* a free-standing (001) film of 2 cation layers cut from polar orthorhombic (Pca21) Hf0.5Zr0.5O2, polar axis c, Hf and Zr in alternate planes, with 2 H2O taken up on each face and 1 × (H⁺ taken off on the positive face and H⁺ added on the negative face) per 26 Å² cell: one-shot HSE06 on r2SCAN+rVV10 orbitals and geometries (remark: this method missed its lab check; sensitive to the arrangement of H; the k-mesh can miss a band edge) ionization energy from the bulk VBM at the positive polar surface 6.82 eV, depth of the bulk valence band maximum below the vacuum level of the negative polar face 6.99 eV
* a free-standing (110) film of 8 cation layers cut from polar orthorhombic (Pca21) ZrO2, polar axis c, bare: r2SCAN+rVV10 (remark: the same calculation in HSE06 missed its lab check; the k-mesh can miss a band edge) average bulk-referenced IP of the two surfaces 6.11 eV
* free-standing (100) slab of tetragonal (P42/nmc) HfO₂ with 8 cation layers, top and bottom surfaces each with 3 HCl added per 37 Å², Miller indices of the 3.6 × 3.6 × 5.2 Å cell: one-shot HSE06 on r2SCAN+rVV10 orbitals and geometries (remark: this method missed its lab check; some molecules are loosely bound and turn easily; sensitive to the arrangement of H; the k-mesh can miss a band edge) average bulk-referenced IP of the two surfaces 9.14 eV
* freestanding (100)-oriented rutile TiO₂ (P42/mnm) film 6 cation layers thick, cell: 2×2, cell area: 54 Å², HCl uptake: 3 per face per cell: r2SCAN+rVV10 (remark: the same calculation in HSE06 missed its lab check; sensitive to the arrangement of H; the k-mesh can miss a band edge) ionization energy from the bulk VBM at the surface with the higher vacuum level 8.15 eV, depth of the bulk valence band maximum below the lower of the two surface vacuum levels 8.08 eV